Computed values

1. fluorinated ZnO(10-10) surface of wurtzite, 11.9 F per nm², surface Zn atom (bonded to 2 O and 2 F, and to F of the adsorbate; 2.7 Å below the adsorbate-free surface's top heavy atom) beside reacted XeF2 (split into FXe (on O) and F (on Zn)), surface coverage 0.75 nm⁻²: r²SCAN ΔSCF on r²SCAN+rVV10 geometries (remark: its lab check passed, but had no case like this; the surface is metastable, as it has a lower form; other products may be lower) zinc 2p3/2 core-electron binding energy shift (ΔCEBE) from the same level in the substrate 0.70 eV, initial-state contribution to the substrate-referenced zinc 2p3/2 binding-energy shift 0.26 eV, final-state component of the Zn 2p3/2 CLS (referenced to the substrate line) 0.44 eV